According to scalar-relativistic Hartree-Fock, a neutral Ga atom interacting with a neutral Mo atom in vacuum (lowest-energy state found, with respect to the isolated atoms) (remark: not checked against measurements) has an E_int at R = 2.2 Å of 1.338 eV and an E_int at R = 2.4 Å of 0.453 eV. At the scalar-relativistic ωB97M-V level, an isolated neutral Fe–Fe atom pair (lowest-energy state found, with respect to the isolated atoms) (remark: not checked against measurements) shows an E_int at R = 2 Å of 0.583 eV. At the scalar-relativistic PBE0 level, a neutral Ti atom interacting with a neutral Nb atom in vacuum (lowest-energy state found, with respect to the isolated atoms) (remark: not checked against measurements) shows an E_int at R = 2 Å of -2.102 eV. At the scalar-relativistic ωB97M-V level, a neutral Br atom interacting with a neutral Os atom in vacuum (lowest-energy state found, with respect to the isolated atoms) (remark: not checked against measurements) shows an E_int at R = 0.8 Å of 551.6 eV, an E_int at R = 0.9 Å of 340.7 eV and an E_int at R = 1 Å of 213.6 eV. At the scalar-relativistic Hartree-Fock level, a neutral Kr atom interacting with a neutral I atom in vacuum (lowest-energy state found, with respect to the isolated atoms) (remark: not checked against measurements) shows an E_int at R = 1.3 Å of 85.01 eV, an E_int at R = 1.4 Å of 60.17 eV, an E_int at R = 1.5 Å of 42.86 eV, an E_int at R = 1.6 Å of 30.90 eV, an E_int at R = 1.8 Å of 16.86 eV and an E_int at R = 2 Å of 9.297 eV. According to scalar-relativistic CCSD(T), a neutral F atom interacting with a neutral Ar atom in vacuum (lowest-energy state found, with respect to the isolated atoms) (remark: not checked against measurements) has an E_int at R = 0.35 Å of 1063.3 eV, an E_int at R = 0.4 Å of 777.1 eV, an E_int at R = 0.45 Å of 588.3 eV, an E_int at R = 0.5 Å of 450.6 eV, an E_int at R = 0.6 Å of 254.8 eV and an E_int at R = 0.7 Å of 143.3 eV. According to scalar-relativistic LDA, a neutral Li atom interacting with a neutral Au atom in vacuum (lowest-energy state found, with respect to the isolated atoms) (remark: not checked against measurements) has an E_int at R = 0.9 Å of 48.98 eV, an E_int at R = 1 Å of 30.30 eV, an E_int at R = 1.1 Å of 18.54 eV, an E_int at R = 1.2 Å of 11.00 eV, an E_int at R = 1.3 Å of 6.081 eV and an E_int at R = 1.4 Å of 2.804 eV. At the scalar-relativistic CCSD(T) level, an isolated pair of neutral Cu and Lu atoms (lowest electronic state found, relative to the separate atoms) (remark: not checked against measurements) shows an E_int at R = 1.5 Å of 12.31 eV, an E_int at R = 1.6 Å of 7.488 eV, an E_int at R = 1.8 Å of 2.010 eV, an E_int at R = 2 Å of -0.572 eV and an E_int at R = 2.2 Å of -1.804 eV. According to scalar-relativistic CCSD(T), an isolated pair of neutral Ar and Hg atoms (lowest electronic state found, relative to the separate atoms) (remark: not checked against measurements) has an E_int at R = 0.45 Å of 2773.4 eV, an E_int at R = 0.5 Å of 2018.9 eV, an E_int at R = 0.6 Å of 1145.1 eV, an E_int at R = 0.7 Å of 679.4 eV, an E_int at R = 0.8 Å of 409.5 eV and an E_int at R = 0.9 Å of 254.3 eV. According to scalar-relativistic PBE0, a neutral Mn atom interacting with a neutral Cu atom in vacuum (lowest-energy state found, with respect to the isolated atoms) (remark: not checked against measurements) has an E_int at R = 1.2 Å of 30.82 eV, an E_int at R = 1.3 Å of 20.03 eV, an E_int at R = 1.4 Å of 12.48 eV, an E_int at R = 1.5 Å of 7.633 eV, an E_int at R = 1.6 Å of 4.493 eV and an E_int at R = 1.8 Å of 1.046 eV. At the scalar-relativistic PBE0 level, an isolated pair of neutral Ca and Ir atoms (lowest electronic state found, relative to the separate atoms) (remark: not checked against measurements; lacks spin-orbit coupling, which matters here) shows an E_int at R = 1.6 Å of 4.087 eV, an E_int at R = 1.8 Å of -0.349 eV and an E_int at R = 2 Å of -1.802 eV. According to scalar-relativistic Hartree-Fock, a neutral Cr atom interacting with a neutral Co atom in vacuum (lowest-energy state found, with respect to the isolated atoms) (remark: not checked against measurements) has an E_int at R = 0.2 Å of 11795.3 eV, an E_int at R = 0.25 Å of 7146.0 eV, an E_int at R = 0.3 Å of 4583.5 eV, an E_int at R = 0.35 Å of 3106.5 eV, an E_int at R = 0.4 Å of 2202.8 eV and an E_int at R = 0.45 Å of 1575.6 eV. At the scalar-relativistic r2SCAN level, an isolated pair of neutral Li and O atoms (lowest electronic state found, relative to the separate atoms) (remark: not checked against measurements) shows an E_int at R = 0.6 Å of 40.20 eV, an E_int at R = 0.7 Å of 26.36 eV, an E_int at R = 0.8 Å of 16.43 eV, an E_int at R = 0.9 Å of 8.958 eV, an E_int at R = 1 Å of 3.904 eV and an E_int at R = 1.1 Å of 0.680 eV. According to scalar-relativistic ωB97M-V, a neutral O atom interacting with a neutral Xe atom in vacuum (lowest-energy state found, with respect to the isolated atoms) (remark: not checked against measurements) has an E_int at R = 0.2 Å of 7905.9 eV, an E_int at R = 0.25 Å of 4874.2 eV, an E_int at R = 0.3 Å of 3218.4 eV, an E_int at R = 0.35 Å of 2244.1 eV, an E_int at R = 0.4 Å of 1613.9 eV and an E_int at R = 0.45 Å of 1175.0 eV. At the scalar-relativistic r2SCAN level, a neutral Cs atom interacting with a neutral W atom in vacuum (lowest-energy state found, with respect to the isolated atoms) (remark: not checked against measurements) shows an E_int at R = 0.4 Å of 8613.2 eV, an E_int at R = 0.45 Å of 5960.5 eV, an E_int at R = 0.5 Å of 4271.2 eV, an E_int at R = 0.6 Å of 2353.5 eV, an E_int at R = 0.7 Å of 1354.3 eV and an E_int at R = 0.8 Å of 806.3 eV. According to scalar-relativistic Hartree-Fock, an isolated neutral Cr–Cr atom pair (lowest-energy state found, with respect to the isolated atoms) (remark: not checked against measurements) has an E_int at R = 1.8 Å of 3.536 eV. According to scalar-relativistic r2SCAN, a neutral Ga atom interacting with a neutral Cs atom in vacuum (lowest-energy state found, with respect to the isolated atoms) (remark: not checked against measurements) has an E_int at R = 2.2 Å of 1.967 eV, an E_int at R = 2.4 Å of 0.577 eV, an E_int at R = 2.6 Å of -0.146 eV and an E_int at R = 2.8 Å of -0.495 eV. At the scalar-relativistic CCSD(T) level, an isolated pair of neutral Cs and La atoms (lowest electronic state found, relative to the separate atoms) (remark: not checked against measurements) shows an E_int at R = 2.6 Å of 1.355 eV, an E_int at R = 3 Å of 0.021 eV and an E_int at R = 3.25 Å of -0.259 eV. At the scalar-relativistic r2SCAN level, a neutral Mn atom interacting with a neutral Rh atom in vacuum (lowest-energy state found, with respect to the isolated atoms) (remark: not checked against measurements) shows an E_int at R = 0.25 Å of 11407.8 eV, an E_int at R = 0.3 Å of 7360.0 eV, an E_int at R = 0.35 Å of 4936.1 eV, an E_int at R = 0.4 Å of 3439.0 eV, an E_int at R = 0.45 Å of 2459.5 eV and an E_int at R = 0.5 Å of 1805.9 eV. According to scalar-relativistic PBE0, a neutral Ni atom interacting with a neutral Y atom in vacuum (lowest-energy state found, with respect to the isolated atoms) (remark: not checked against measurements) has an E_int at R = 0.6 Å of 978.7 eV, an E_int at R = 0.7 Å of 537.3 eV, an E_int at R = 0.8 Å of 298.5 eV, an E_int at R = 0.9 Å of 172.6 eV, an E_int at R = 1 Å of 102.8 eV and an E_int at R = 1.1 Å of 61.89 eV. According to scalar-relativistic MP2, a neutral Mn atom interacting with a neutral La atom in vacuum (lowest-energy state found, with respect to the isolated atoms) (remark: not checked against measurements; far from CCSD(T), as second order isn't enough) has an E_int at R = 1.2 Å of 47.32 eV, an E_int at R = 1.3 Å of 26.32 eV, an E_int at R = 1.4 Å of 12.58 eV, an E_int at R = 1.5 Å of 3.356 eV and an E_int at R = 1.6 Å of -2.787 eV. According to scalar-relativistic ωB97M-V, an isolated pair of neutral Na and Ca atoms (lowest electronic state found, relative to the separate atoms) (remark: not checked against measurements) has an E_int at R = 0.4 Å of 1038.8 eV, an E_int at R = 0.45 Å of 763.4 eV, an E_int at R = 0.5 Å of 559.2 eV, an E_int at R = 0.6 Å of 316.2 eV, an E_int at R = 0.7 Å of 193.2 eV and an E_int at R = 0.8 Å of 126.8 eV. At the scalar-relativistic LDA level, a neutral He atom interacting with a neutral Sn atom in vacuum (lowest-energy state found, with respect to the isolated atoms) (remark: not checked against measurements) shows an E_int at R = 0.35 Å of 602.7 eV, an E_int at R = 0.4 Å of 426.2 eV, an E_int at R = 0.45 Å of 309.8 eV, an E_int at R = 0.5 Å of 231.2 eV, an E_int at R = 0.6 Å of 137.3 eV and an E_int at R = 0.7 Å of 85.75 eV. According to scalar-relativistic CCSD(T), a neutral Sr atom interacting with a neutral Bi atom in vacuum (lowest-energy state found, with respect to the isolated atoms) (remark: not checked against measurements) has an E_int at R = 1 Å of 298.2 eV.